DFT-r2SCAN predicts that La₂Pd₅PtGa [Cm, no. 8] has a formation energy per atom of -0.90 eV per atom.
MACE-MPA-0 (machine-learned potential) predicts that Fe₄Si₃Ge [Im-3m, no. 229] has an isotropic shear modulus μ (Hill approximation) of 134.0 GPa, a polycrystalline Young's modulus (Hill) of 351.3 GPa, a maximum zone-centre phonon frequency ω_max of the modelled cell of 379.0 cm^-1, an enthalpy of mixing ΔH_mix from the Pm-3m end members FeSi and FeGe of 27.25 meV/atom, a Poisson's ratio νH in the Hill approximation of 0.311 and an aggregate compressional wave velocity VP of 8.077 km s⁻¹.
DFT-HSE06 predicts that Sn substituting for Bi (site 2 of 2) in ScBi2InO6 [R3] (1 in 8) has a calculated widest band gap in the vicinity of the Fermi level of 1.392 eV, a calculated HOMO-LUMO energy gap ΔEHL of 1.369 eV, a net magnetic moment of the simulation cell (spin only) of 1 Bohr magnetons and a maximum local spin moment of 0.210 Bohr magnetons.
PET-MAD-S 1.6 (machine-learned potential) predicts that a neutral missing nitrogen atom (v_{N}) (site 3 of 5) in Ta₃W₅C₃N₅ [Pm, no. 6] (32 atoms per supercell, pure elements as reference) (remark: doubtful: it relaxed to a cell whose proportions differ from the given one's by over 8%) has a ΔEf of 1.69 eV.
optPBE-vdW predicts that In4Ga4SiP5Sb2 [P3m1] (far pair) (remark: doubtful) has a pairwise interaction energy ΔE_int (positive = repulsive) of -0.432 eV.
DFT-HSE06 predicts that a neutral Zn vacancy (site 1 of 3) in Sr5Zn6 [Cmmm] (33-atom cell) has a mean density of states in a window of roughly ±0.4 eV centred on EF of 0.711 states/eV per atom.
DFT-r2SCAN gives Rh₄As₄TeSe₃ [R3, no. 146] an electron effective mass of 0.46 m0.
SCAN predicts that Sr₃PbO₄ [Pm-3m, no. 221] has an electron effective mass of 0.32 m0.
DFT-HSE06 predicts that a neutral Ti vacancy in Ti3N [R-3c] (32-atom cell, Ti-rich) (remark: doubtful: it includes the strain energy of another functional's geometry) has a ΔEf of 3.86 eV.
SevenNet-l3i5 (machine-learned potential) predicts that a lanthanum-on-strontium substitution (La_{Sr}) in SrCaGe [P31m, no. 157] (substituted fraction x = 1/9) has an energy of substitution of -0.23 eV.
DFT-HSE06 predicts that a zinc-on-indium substitution (Zn_{In}) in Ag₂In₂SSe₃ [C2, no. 5] (substituted fraction x = 1/8) has a calculated widest band gap in the vicinity of the Fermi level of 1.104 eV and a calculated HOMO-LUMO energy gap ΔEHL of 0.000 eV.
DFT-r2SCAN predicts that Bi substituting for Ru (site 1 of 2) in 9R-BaRuO3 [R-3m] (1 in 6) has a mean density of states in a window of roughly ±0.4 eV centred on EF of 0.556 states/eV per atom.
DFT-r2SCAN gives a neutral oxygen interstitial (Oᵢ) in ScNiNO [Pmmm, no. 47] (32 atoms per supercell) a net magnetic moment of the simulation cell (spin only) of 0.000 Bohr magnetons and a maximum local spin moment of 1.524 Bohr magnetons.
DFT-HSE06 predicts that RuZn₂Si(10-10) [P6₃/mmc, no. 194] (film thickness 10.3 Å) (remark: doubtful) has a mean density of states in a window of roughly ±0.2 eV centred on EF of 0.340 states/eV per atom.
DFT-PBEsol gives Cu₂HgGeSTe₃ [Cm, no. 8] a formation energy per atom of -0.14 eV per atom.
DFT-PBEsol predicts that Cd substituting for Ag in Ta8Ag [I4/mmm] (1 in 5) has a mean density of states in a window of roughly ±0.4 eV centred on EF of 0.902 states/eV per atom.
DFT-PBEsol predicts that Ti₃Fe₂Ga(110) [P4/mmm, no. 123] (film thickness 4.1 Å) has a specific surface energy of 2.12 J m⁻².
DFT-HSE06 gives a neutral carbon interstitial defect (Cᵢ) in Sr₃LaPt₈ [Cm, no. 8] (36 atoms per supercell) a mean density of states in a window of roughly ±0.4 eV centred on EF of 0.416 states/eV per atom.
DFT-HSE06 gives the (11-20) surface of BaSrPt2Ga2 [P-3m1] (10.9 Å film) (remark: doubtful: it includes the strain energy of another functional's geometry) a specific surface energy of 0.78 J m⁻².
DFT-r2SCAN predicts that a tungsten-on-yttrium substitution (W_{Y}) in A-type yttria [P-3m1, no. 164] (substituted fraction x = 1/18) has a net magnetic moment of the simulation cell (spin only) of 3 Bohr magnetons.
PET-OMat-S (machine-learned potential) gives Cd substituting for Mg (next to 4 In and 8 Mg) in Mg6InAl [P4/mmm] (1 in 24) an energy of substitution of 0.01 eV.
SG4 gives a neutral nitrogen interstitial defect (Nᵢ) in SrPdRhGe₂ [P4/nmm, no. 129] (30 atoms per supercell, pure elements as reference) (remark: doubtful: it includes the strain energy of another functional's geometry) a ΔEf of 0.83 eV.
DFT-HSE06 predicts that a manganese-on-cobalt substitution (Mn_{Co}) in TiCoNiZn [I-4m2, no. 119] (substituted fraction x = 1/8) has an energy of substitution of 1.82 eV.
DFT-HSE06 predicts that LaCeInGe₂ [Cmmm, no. 65] has a total magnetic moment per atom of 0.20 μB/atom.
optB88-vdW gives a zinc-on-iridium substitution (Zn_{Ir}) in rutile iridium oxide (substituted fraction x = 1/8) (remark: doubtful: it includes the strain energy of another functional's geometry) an energy of substitution of -0.80 eV.
DFT-r2SCAN predicts that La substituting for Y in YMnNi4 [F-43m] (1 in 4) has a lattice parameter along the a axis of 6.922 Å, a ⟨d⟩ from the doped site to its 16 NNs of 2.946 Å and a volume change per atom of 1.504 %.
DFT-HSE06 gives BaZnBiSb [I4/mmm, no. 139] a mean density of states in a window of roughly ±0.2 eV centred on EF of 0.132 states/eV per atom.
PBEsol+DMFT gives CrCo₅Ga₄(110) [P4/mmm, no. 123] (film thickness 4.0 Å) a long-time d-shell moment in the paramagnet (maximum over sites) of 0.966 Bohr magnetons, a largest equal-time local magnetic moment of any d shell of 2.283 Bohr magnetons and an effective mass enhancement of 2.637.
DFT-r2SCAN gives an arsenic-on-selenium substitution (As_{Se}) in sodium hydrogen selenide [Ama2, no. 40] (substituted fraction x = 1/16) a net magnetic moment of the simulation cell (spin only) of 1 Bohr magnetons.
SCAN+rVV10 gives HfP₂O₆F₂ [P-3m1, no. 164] a mean atomic volume of 13.1 A^3/atom.
DFT (LDA) gives a neutral missing arsenic atom (v_{As}) (next to 1 B) in Al₃B₂As₅ [Cm, no. 8] (30 atoms per supercell, pure elements as reference) (remark: doubtful: it includes the strain energy of another functional's geometry) a ΔEf of 3.37 eV.
rVV10 predicts that a nitrogen-on-sulfur substitution (N_{S}) (next to 1 Ti) in Ti₂Sn₃S₆Se₄ [P-1, no. 2] (substituted fraction x = 1/12) has a mean density of states in a window of roughly ±0.4 eV centred on EF of 0.341 states/eV per atom.